ordered H3In0.5Ga0.5NF3 [Cm] was studied in r²SCAN+D3(BJ) (remark: doubtful: it includes the strain energy of another functional's geometry), where its excess enthalpy over a mechanical mixture of Aem2 H3GaNF3 and Aem2 H3InNF3 equals -1.496 meV atom⁻¹.